Calculated properties

Q: What does r2SCAN on HSE06 geometries give for a vanadium-for-In substitution in c-In2O3 (charge +1, spin 1/2, on the In site with 6 O at a mean 2.19 Å, about C2 symmetry, nucleus: In with 6 O at 2.17 to 2.27 Å, 3.78 Å from the atom with the most spin, mean of 2 alike)?
A: The NQCC of ¹¹⁵In is 152 MHz and the N↑ − N↓ in the atom's Voronoi cell is 0.001 electrons.